G0W0 from r²SCAN, with the vacuum from r²SCAN gives a (21-34)-oriented ScHo3O6 surface [R-3] (remark: 4f levels left out) a G0W0 electron affinity of 0.17 eV and an IP (G0W0, most stable surface) of 6.89 eV.
r²SCAN+U predicts that a (001)-oriented Mo8Ca7SrBa8F56 surface [P1] has an E_surf of 0.5 J m-2.
r²SCAN+rVV10 gives NaYSe2 [R-3m] a magnetic moment per atom of 0.0 μB/atom.
DFT-r2SCAN predicts that NiCd11Hg12O24 [C2/m] (remark: the magnetic order is undecided) has a magnetic moment per atom of 0.0 μB/atom.
r²SCAN+rVV10 predicts that the (001) surface of CuCrAs2Se6 [C2] has an ionisation energy of 5.3 eV.
DFT-r2SCAN gives ZnAuLaAs2 [P3m1] a magnetic moment per atom of 0.0 μB/atom.
DFT-r2SCAN gives Ni2Co7 [P-31m] a calculated bandgap of 0.0 eV.
DFT-r2SCAN gives CsSrP [Pnma] a G of 15 GPa and a Young's modulus (Y) of 37 GPa.
r²SCAN+D4 gives rhombohedral GST-427 a mass per unit volume of 6.31 g/cm3 and an energy above the convex hull of competing phases of 36 meV/atom. When it is measured, the density is 6.408 g/cm³ (trigonal, calculated from lattice parameters).
DFT-r2SCAN gives TiY8Si7O28 [P1] (spin-unpolarized) a V/N of 13 Å³ per atom.
DFT-HSE06 predicts that Nb5Ta3Na3K5O24 [P1] has a calculated minimum direct band gap of 3.56 eV and a calculated band gap with SOC of 3.54 eV.
DFT-r2SCAN gives a (02-21)-oriented MnSi15N32 surface [R-3] an E_surf of 2.4 J m-2.
r²SCAN+rVV10 predicts that MgHgCd2S4 [I-42m] has a V/N of 24 Å³ per atom.
DFT-r2SCAN gives a (110)-oriented Pd4CaSi2 surface [P42/mnm] a workfunction of 4.7 eV.
DFT-r2SCAN predicts that HeCu16 [Im-3m] (spin-unpolarized) has a formation energy per atom of 0.2 eV atom⁻¹.
DFT-r2SCAN gives a dilute Cu dopant in W2N (ditungsten nitride) [P63/mmc] a solution energy of Cu relative to its pure element of 0.87 eV, an E_sol(Cu) at the solubility limit of 0.87 eV, a Cu-induced volume change per dopant atom of -2.4 Å^3 and a heat of solution at saturation minus that from the element of 0.00 eV.